First-principles data

Zr4NbC5 (space group I4/mmm) by DFT (r2SCAN) => phonon-limited resistivity at 300 K along the best direction in r2SCAN 22.16 μΩ cm